Calculations on a (010) slab of magnesium mercury sulfide (MgHg2S3) in Cmc21 (outermost layer S, subsurface MgHg2S2) with r²SCAN+rVV10 yield a computed surface bandgap Eg of 1.01 eV.
Calculations on S_i migration in ordered zinc blende In0.5Ga0.5As (q = 0) with CCSD(T) embedded in RPA+ (remark: The program warned of gap_may_close) yield a hopping barrier within the (0 0 1) plane of 0.88 eV.
Calculations on a (10-10) slab of calcium manganese phosphide (CaMn2P2) in P-3m1 (outermost layer MnP, subsurface Ca) with r2SCAN yield a surface energy σ of 1.30 J/m².
With HSE06, we obtain for a (100) slab of barium hafnium oxide (Ba2Hf3O8) in C2/m (outermost layer Ba, subsurface 4 O, from the bulk band edges) an ionisation energy of 3.94 eV.
With r2SCAN, we obtain for a (11-1)-oriented LaAsO3 surface in P21/m (outermost layer O, subsurface AsO, from the bulk band edges) an E_vac − E_CBM of 2.38 eV.
Calculations on the Ge_Hf defect in Hf3GeO8 in P-43m with r²SCAN with HSE06 band edges yield an emission FWHM at 300 K for hole capture in charge state -2 of 0.69 eV.
Calculations on a (001) slab of titanium copper silicide (TiCuSi2) in P4/nmm (outermost layer Si, subsurface Ti) with r2SCAN yield a workfunction of 4.15 eV.
Calculations on the (001) surface of FeAl2 in Fddd (ending in FeAl2 over FeAl2, from the bulk band edges) with HSE06 yield an ionisation energy of 4.42 eV.